Computed values

- CoNa₂S₂ (No. 72), transition: Néel: r²SCAN linear response, mean field mean-field Néel temperature by linear response 480 K
- AuI₇Rb₂ (No. 139): r²SCAN+rVV10 net moment 0.00 μB per atom